{"compound": "MgSiO3", "space_group": "C2/m", "system": "(100) surface, 5.2 Å film", "method": "MACE-MPA-0 (machine-learned potential)", "surface energy [J/m²]": 0.82}
{"compound": "L12 Ag₃Au", "system": "(1 1 1) slab, 7.0 Å thick film", "method": "GGA-PBEsol", "surface energy [J/m²]": 1.03}
{"compound": "NaBi3", "space_group": "P63/mmc", "system": "(0001) surface, 11.2 Å film", "method": "PET-MAD-S 1.6 (machine-learned potential)", "surface energy [J/m²]": 0.26}
{"compound": "V3TaNb2C6", "space_group": "P-6", "method": "GGA-PBEsol", "density [g/cm³]": 7.413, "mean distance to the nearest neighbour [Å]": 2.038, "lattice constant a [Å]": 5.140, "lattice constant c [Å]": 5.791, "mean distance from Ta to its 6 nearest neighbours [Å]": 2.225, "mean distance from Nb to its 6 nearest neighbours [Å]": 2.162}
{"compound": "Cd₂O₄Zr", "space_group": "I4₁/amd", "system": "nitrogen dopant on an oxygen site, 1 of 16 replaced", "method": "AM05", "net spin moment of the cell [μB]": 0.999, "largest spin moment on one atom [μB]": 0.416}
{"compound": "WN (tungsten mononitride)", "space_group": "P6₃/mmc", "system": "neutral tungsten monovacancy (site 2 of 2), 32-site supercell", "method": "RPBE", "density of states within about 0.4 eV of the Fermi level [states/eV per atom]": 0.316}
{"compound": "GeO₄Si", "space_group": "P2₁2₁2", "system": "(0 1 0) slab, 7.0 Å thick film", "method": "GGA-PBEsol", "electron affinity [eV]": 4.67}
{"compound": "SnSi5", "space_group": "P-3m1", "system": "Al substituting for Si (site 4 of 5), 1 in 30", "method": "GGA-PBEsol", "density of states within about 0.4 eV of the Fermi level [states/eV per atom]": 0.115}